Formula & Case & Functional & Remark & Result \\
\hline
amorphous HfO2 with 6.7 OH per nm² & reaction [C4H9S]* + ZrCl4 → Cl* + [C4H9S]ZrCl3 at a full inhibitor layer of butanethiol (bound by BuSH + OH* → C4H9S* + H2O; 3.3 per nm²), less one molecule per cell,, 1.19 nm² cell, gas at 10 Pa & transition-state theory on HSE06-D3(BJ)//r2SCAN+rVV10 & not checked against measurements; from a constrained structure, not a true saddle; one patch of a glass that a learned potential made; with estimated vibrations & log k (base 10, k in s⁻¹) for the surface reaction from the adsorbed state at 250 °C 7.5 \\
pristine (100) surface of TiN & hydridodimethylaluminium adsorbed on a full inhibitor layer of butanethiol (bound by BuSH → C4H9S* + ½ H2; 5.6 per nm²), 1.78 nm² periodic slab model & r2SCAN+rVV10 & not checked against measurements; its electronic state is in doubt; the reference layer relaxed to a lower form & non-dissociative adsorption energy (negative if bound) -0.37 eV \\
a-SiO$_{2}$ slab with 4.1 surface OH per nm² & (1,3-cyclohexadiene)(methylcyclopentadienyl)iridium adsorbed on a full inhibitor layer of (dimethylamino)trimethylsilane (bound by SiMe3(NMe2) + H* → SiC3H9* + C2H7N; 2.8 per nm²), less one molecule per cell,, in-plane cell area 1.45 nm², pressure of the gas 10 Pa & transition-state theory on r2SCAN+rVV10 & not checked against measurements; one patch of a glass that a learned potential made; the slab has a lower form; with estimated vibrations & log10(equilibrium coverage) of the molecularly adsorbed species at 250 °C, as a fraction of sites and with reactions neglected -8.4 \\
clean Ru(0001) & reaction Ru(tmm)(CO)3 → C7H5O3Ru* + H* (by C-H scission; Ru(tmm)(CO)3 = tricarbonyl(trimethylenemethane)ruthenium) at a full inhibitor layer of imidazole (bound by imidazole → C3H3N2* + ½ H2; 4.4 per nm²), 1.57 nm² periodic slab model & r2SCAN+rVV10 & the inhibitors move aside, over an unknown barrier & reacting C···H separation at the transition state 1.55 Å; reacting H···Ru separation at the transition state 3.09 Å; reacting C···Ru separation at the transition state 3.27 Å \\